Formula, Theory, Remark, 298 K reaction enthalpy [eV]
the reaction MoF6(g) + 3 CH3OH(g) → Mo(s) + 3 HCHO(g) + 6 HF(g), ωB97M(2) with measured sublimation enthalpies, the same calculation in ωB97M-V missed its lab check, 2.73